Calculations on AgPd6Nb [#65] with DFT-r2SCAN yield a ΔE_f of -0.23 eV/atom.
With r²SCANh, we obtain for ZrOSe [P213] a ΔE_f of -2.67 eV/atom.
Calculations on Zr2Hf2N3 [#12] with DFT-PBEsol yield a shear modulus μ of 119 GPa and a modulus of elasticity of 302 GPa.
With DFT-HSE06, we obtain for BaV4O8 [C2/m] a calculated band-gap energy of 1.90 eV.
Calculations on the (310) surface of Ti8Si [C2/m] with DFT-PBEsol yield a surface energy of 2.09 J/m2.
With HSE06+D3, we obtain for SnCu2Se2S [#36] a net spin moment of 0.00 μB/atom.
Calculations on GaMnGe [#71] with DFT-r2SCAN yield a bulk modulus B_0 of 70 GPa.
With r²SCANh, we obtain for Ag4Ga3SbS8O32 [#8] (ISPIN = 1) a mean atomic volume of 12.9 Å³ per atom.
With DFT-HSE06, we obtain for GaN a calculated band-gap energy of 3.25 eV. When GaN (P63mc) is measured, the band gap is 3.39 eV (bulk).
Calculations on Mo3I8 [#164] with r²SCAN+rVV10 yield a crystal density of 5.84 g/cm^3, an E_hull (compound itself excluded from the hull) of 153 meV per atom, a cohesion energy of 2.93 eV/atom and a DOS at E_F of 0.23 per eV per atom.
With r²SCAN+rVV10, we obtain for Zr7Ba2O16 [#148] a net spin moment of 0.00 μB/atom.
Calculations on CdHCl3 [#11] with DFT-HSE06 yield a calculated band-gap energy of 5.05 eV.
With DFT-r2SCAN, we obtain for CdRh2Zr [#225] a shear modulus μ of 62 GPa and a modulus of elasticity of 167 GPa.
With DFT-r2SCAN, we obtain for CeGeO4(310) [#141] a surface energy of 0.91 J/m2.
With DFT-HSE06, we obtain for BaV2O6 [C222] a calculated direct gap E_g^dir of 4.41 eV.
With DFT-r2SCAN, we obtain for Ni27YSi26 [#221] a ΔE_f of -0.23 eV/atom.